{"formula": "hydroxylated rutile SnO₂ (110) surface with terminal and bridging OH densities of 4.7 and 4.7 nm⁻² respectively", "case": "reaction O-InCl2* + H2O → O-InCl(OH)* + HCl (co-reactant's ligand exchange; following O-H* + InCl3 → O-InCl2* + HCl; the grafted In is bonded to one O and one OH of the surface), 1.29 nm² surface cell", "xc": "RPBE//r2SCAN+rVV10", "remark": "not checked against measurements; sensitive to the slab's thickness", "precursor-state adsorption energy before reaction (negative = bound) [eV]": -0.42, "energy change from the separated reactants to the separated products, at the energetically preferred site found [eV]": 0.52, "energy of reaction from isolated reactants to adsorbed products, before any product desorbs [eV]": 0.61}
{"formula": "hydroxylated (101) surface of α-cristobalite SiO₂, 4.9 OH nm⁻², all single silanols", "case": "reaction O-SiMe(OMe)2* + O3 → O-Si(OMe)2(OOOMe)* (oxidant's insertion; following O-H* + SiMe(OMe)3 → O-SiMe(OMe)2* + MeOH; the grafted Si is bonded to one O of the surface), 1.63 nm² surface cell", "xc": "RPBE//r2SCAN+rVV10", "remark": "not checked against measurements", "precursor-state adsorption energy before reaction (negative = bound) [eV]": 0.04}
{"formula": "otherwise H-covered Ge(110)", "case": "reaction Si2Cl6(g) → SiCl3* + SiCl3* (dissociative adsorption) at two bonded surface atoms (bare Ge and bare Ge), 1.36 nm² cell", "xc": "HSE06-D3(BJ)//r2SCAN+rVV10", "remark": "not checked against measurements", "precursor-state adsorption energy before reaction (negative = bound) [eV]": -0.67, "energy of reaction, from isolated reactants to product [eV]": -1.83}
{"formula": "diamond(100)-(2×1), with one H on each dimer atom", "case": "etch step (*C)2(*CH)CH + Br(g) → (*C)2(*CH)C• + HBr(g) (Br• taking H), 1.01 nm² cell", "xc": "rev-vdW-DF2//r2SCAN+rVV10", "remark": "not checked against measurements; the gas has taken charge in one state, which semilocal DFT tends to put too low; without the halogen atom's spin-orbit coupling", "adsorption energy of the unreacted molecule (negative = exothermic) [eV]": -0.83}
{"formula": "H/Si₀.₅Ge₀.₅(100)-(2×1) at a coverage of one H on each dimer atom", "case": "etch step (*Ge)(*Si)(*SiH)GeF + HF(g) → (*Ge)(*Si)GeF2 + *SiH2 (HF breaking the Ge-Si dimer bond), Ge bound before reaction to one F (1.77 Å), two Si (2.40 and 2.46 Å) and another Ge (2.44 Å), of which the 2.46 Å bond breaks, 1.22 nm² in-plane cell", "xc": "r2SCAN+rVV10", "remark": "not checked against measurements; one random arrangement of the alloy", "adsorption energy of the pre-reaction complex (negative if exothermic) [eV]": -0.57, "ΔE_rxn from isolated reactants to product [eV]": -0.80}
{"formula": "AlN(10-10) with each topmost Al capped by one NH₂ and each topmost N by one H", "case": "etch step *Al + *NH2 + HCl(g) → *Al-Cl + NH3(g) (HCl turning NH2 into NH3; once the site has reacted with 1 HCl), 0.93 nm² surface cell", "xc": "RPBE//r2SCAN+rVV10", "remark": "not checked against measurements", "adsorption energy of the pre-reaction complex (negative if exothermic) [eV]": -0.01}
{"formula": "Cl/Si(100)-(2×1) with Cl-Si-Si-Cl dimers", "case": "etch step ClF3(g) → ClF (near the surface, with no covalent bond to it) + F (held as an anion, near the surface but with no covalent bond to it) + F (on the site's own Si), with the surface's Si-Si parted (the first reaction of ClF3 near the Si-Si dimer bond of (*Si)2(*SiCl)SiCl), 1.18 nm² surface cell", "xc": "RPBE//r2SCAN+rVV10", "remark": "not checked against measurements", "adsorption energy of the pre-reaction complex (negative if exothermic) [eV]": 0.54}
{"formula": "θ-TaN(0001) with 1 ML NH on the bulk-continuation N sites", "case": "reaction N-Ta(NMe2)4* + H → N-Ta(NMe2)3(NMeCH2)* + H2 (hydrogen abstraction by a radical; following N-H* + Ta(NMe2)5 → N-Ta(NMe2)4* + HNMe2; the grafted Ta is bonded to one N of the surface), 0.89 nm² surface cell", "xc": "RPBE//r2SCAN+rVV10", "remark": "not checked against measurements; its electronic state is in doubt", "precursor-state adsorption energy before reaction (negative = bound) [eV]": 0.05, "energy change on going from the separated reactants to the separated products [eV]": -1.03, "energy of reaction from isolated reactants to adsorbed products, before any product desorbs [eV]": -1.00, "ΔE_des of the gaseous product [eV]": -0.03}
{"formula": "LaF3(0001)", "case": "ligand transfer F* + Al(C2H5)3 → C2H5* + AlF(C2H5)2, which hands C2H5 to a top La atom (originally bonded to 9 F), 1.33 nm² cell", "xc": "r2SCAN+rVV10", "remark": "not checked against measurements", "adsorption energy of the unreacted molecule (negative = exothermic) [eV]": -1.70, "energy change of reaction, separated reactants to products after desorption [eV]": 0.83, "energy of reaction from the isolated reactants to the adsorbed products, without desorption [eV]": -0.50, "energy change on desorption of the gaseous product [eV]": 1.33}
{"formula": "clean GaN (10-10)", "case": "reaction NH3(g) → NH2* + H* (dissociative adsorption; NH2 goes to the In atom and H to the N atom) at two bonded surface atoms (bare In and bare N), 1.32 nm² surface cell", "xc": "RPBE//r2SCAN+rVV10", "remark": "not checked against measurements", "precursor-state adsorption energy before reaction (negative = bound) [eV]": -1.11, "energy of reaction, from isolated reactants to product [eV]": -1.53}
{"formula": "TiN(111) with a full monolayer of NH in the next-layer N positions", "case": "reaction N-H* + Zr(NMe2)4 → N-Zr(NMe2)3* + HNMe2 (first ligand exchange), 0.93 nm² surface cell", "xc": "RPBE//r2SCAN+rVV10", "remark": "not checked against measurements", "precursor-state adsorption energy before reaction (negative = bound) [eV]": 0.80, "energy change on going from the separated reactants to the separated products [eV]": 0.82, "energy change from the separated reactants to the separated products, at the energetically preferred site found [eV]": 0.58, "energy of reaction from isolated reactants to adsorbed products, before any product desorbs [eV]": 2.19, "ΔE_des of the gaseous product [eV]": -1.37}
{"formula": "hydroxylated wurtzite ZnO(0001), with 5.6 bridging OH per nm²", "case": "reaction O-H* + In(NMe2)3 → O-In(NMe2)2* + HNMe2 (first ligand exchange), 1.08 nm² cell", "xc": "rev-vdW-DF2//r2SCAN+rVV10", "remark": "not checked against measurements; a more strongly bound state lies off this path; the polar slab has an unscreened field", "precursor-state adsorption energy before reaction (negative = bound) [eV]": -2.57}
{"formula": "adsorbate-free hexagonal La₂O₃(0001) surface", "case": "ligand transfer O* + Hacac → O-H* + acac*, which hands acac to a top La atom (originally bonded to 6 O), 1.20 nm² surface cell", "xc": "rev-vdW-DF2//r2SCAN+rVV10", "remark": "not checked against measurements", "adsorption energy of the unreacted molecule (negative = exothermic) [eV]": -0.89, "reaction energy referenced to the separated reactants [eV]": -1.49}
{"formula": "hydroxylated anatase TiO2(001), with 4.7 terminal OH per nm²", "case": "reaction O-H* + Ti(OtBu)4 → O-Ti(OtBu)3* + tBuOH (first ligand exchange), 1.28 nm² cell", "xc": "ωB97M-V//r2SCAN+rVV10", "remark": "not checked against measurements; crowded by its periodic images", "precursor-state adsorption energy before reaction (negative = bound) [eV]": -1.38}
{"formula": "GaN(0001) at θ(F) = 0.75 ML with respect to top-layer Ga", "case": "ligand transfer F* + SiCl2(CH3)2 → Cl* + SiFCl(CH3)2, which hands Cl to a top Ga atom (originally bonded to 3 N and 3 F), 1.40 nm² surface cell", "xc": "r2SCAN+rVV10", "remark": "not checked against measurements; other bonds change too; the polar slab has an unscreened field", "adsorption energy of the unreacted molecule (negative = exothermic) [eV]": -1.42, "energy change of reaction, separated reactants to products after desorption [eV]": -0.81, "energy of reaction from the isolated reactants to the adsorbed products, without desorption [eV]": -2.15, "energy change on desorption of the gaseous product [eV]": 1.33}
{"formula": "clean Ge(001)-(2×1) surface", "case": "reaction SiH3CH3(g) → SiH2CH3* + H* (dissociative adsorption; SiH2CH3 goes to the P atom and H to the Ge atom) at the two atoms of one dimer (bare Ge and bare P), 2.56 nm² surface cell", "xc": "rev-vdW-DF2//r2SCAN+rVV10", "remark": "not checked against measurements", "precursor-state adsorption energy before reaction (negative = bound) [eV]": -0.36, "energy of reaction, from isolated reactants to product [eV]": -1.22}